{"formula": "amorphous oxide of Ga and Zn in the atomic ratio 5:1", "case": "O atom (neighbours Ga at 1.81 Å (which has 3 O), Ga at 1.88 Å (4 O), Ga at 1.97 Å (5 O); 1.96 Å from the defect) at an O vacancy holding one H (charge 0; as H on metal; the missing O was bonded to 3 Ga; nearest metals Ga at 1.6 Å, Ga at 1.7 Å, Ga at 1.9 Å, Zn at 3.2 Å and Ga at 3.3 Å)", "xc": "LAK on r2SCAN geometries", "remark": "not checked against measurements; a learned potential made the glass; this form is never the stable one in HSE06", "isotropic ¹⁷O hyperfine coupling [MHz]": -45.1, "principal ¹⁷O hyperfine value (smallest in size) [MHz]": -29.2, "principal ¹⁷O hyperfine value (middle in size) [MHz]": -29.4, "principal ¹⁷O hyperfine value (largest in size) [MHz]": -76.7}